Calculated properties

compound; space group; system; lab value; functional; result
orthorhombic RbHg2InTe4; I222, No. 23; -; -; DFT-PBEsol; "lattice parameter a 7.321 angstrom; lattice parameter b 8.783 angstrom; c-axis length 9.237 angstrom"
monoclinic Ba2Cu2O3; C2/m, No. 12; -; -; DFT-HSE06; "lattice parameter a 13.29 angstrom; lattice parameter b 4.072 angstrom; c-axis length 5.669 angstrom; density 5.003 g/cm3; avg. NN distance r_NN 1.995 angstrom; lattice angle β of the conventional cell 103.2 deg"
orthorhombic HfTiSi; Pnma, No. 62; -; -; DFT-r2SCAN; "lattice parameter a 6.846 angstrom; lattice parameter b 3.719 angstrom; c-axis length 8.108 angstrom"
hexagonal Mg3RhPd2Ga3; P-62m, No. 189; Cd at the Mg position, 1 out of 9; -; DFT-r2SCAN; "lattice parameter a 7.294 angstrom; c-axis length 3.140 angstrom; mean distance between the dopant and its 13 nearest neighbours 2.930 angstrom; relative change in mean atomic volume 0.578 %"
MgZn2-type UNi2; -; -; a = 4.97, c = 8.25 Å (MgZn2 type (C14)); DFT-PBEsol; "lattice parameter a 4.840 angstrom; c-axis length 8.129 angstrom"
tetragonal Rb3AuBr2; I4/mmm, No. 139; Na at the Rb position (next to 4 Au and 2 Br), 1 out of 15; -; DFT-r2SCAN; "lattice parameter a 4.863 angstrom; c-axis length 20.64 angstrom; mean distance between the dopant and its 6 nearest neighbours 3.171 angstrom; relative change in mean atomic volume -2.649 %"
Pd7AuIn4; Cm; close pair; -; DFT-r2SCAN; "lattice parameter a 11.33 angstrom; lattice parameter b 8.504 angstrom; c-axis length 10.09 angstrom; shortest Au–Au distance 2.860 angstrom"
Zr3Nb4N7; Cm; -; -; DFT-r2SCAN; "lattice parameter a 10.53 angstrom; lattice parameter b 3.166 angstrom; c-axis length 9.590 angstrom"
CsSrF3; R-3c; K substituting for Cs, 1 in 6; -; DFT-r2SCAN; "lattice parameter a 6.706 angstrom; c-axis length 16.25 angstrom; mean distance between the dopant and its 3 nearest neighbours 2.689 angstrom; relative change in mean atomic volume -1.623 %"
NaCl-type plutonium monobismuthide; -; Y at the Pu position, 1 out of 16; -; DFT-PBEsol; "lattice parameter a 6.301 angstrom; mean distance between the dopant and its 6 nearest neighbours 3.146 angstrom; relative change in mean atomic volume -0.131 %"
monoclinic Co3Al4; C2/m, No. 12; -; -; DFT-r2SCAN; "lattice parameter a 6.924 angstrom; lattice parameter b 3.998 angstrom; c-axis length 6.799 angstrom; density 5.341 g/cm3; avg. NN distance r_NN 2.407 angstrom; mean nearest-neighbour (NN) distance of cobalt for a coordination number of 11 2.533 angstrom"
trigonal Cd5ZnSe5Te; P3, No. 143; -; -; DFT-r2SCAN; "lattice parameter a 7.498 angstrom; c-axis length 7.072 angstrom"
SrAu2AgGe; -; (010)-cut slab, ~9 Å slab cut parallel to the {100} planes of the tetragonal parent structure; -; DFT-PBEsol; "lattice parameter a 4.399 angstrom; lattice parameter b 10.90 angstrom; avg. NN distance r_NN 2.680 angstrom; height difference Δz between the highest and lowest atoms 7.682 angstrom"
triclinic NiV2F12; P-1, No. 2; -; -; r2SCAN+rVV10; "lattice parameter a 4.788 angstrom; lattice parameter b 5.154 angstrom; c-axis length 8.426 angstrom"
monoclinic LaCoC2; Cc, No. 9; Mn at the Co position, 1 out of 8; -; DFT-r2SCAN; "lattice parameter a 5.476 angstrom; lattice parameter b 5.480 angstrom; c-axis length 7.439 angstrom; mean distance between the dopant and its 4 nearest neighbours 2.043 angstrom; relative change in mean atomic volume 0.959 %"
InGaAl6N8; P3m1; Si substituting for Al (site 5 of 6), 4.17% Si; -; DFT-r2SCAN; "lattice parameter a 3.161 angstrom; c-axis length 20.59 angstrom; mean distance between the dopant and its 4 nearest neighbours 1.800 angstrom; relative change in mean atomic volume 0.038 %"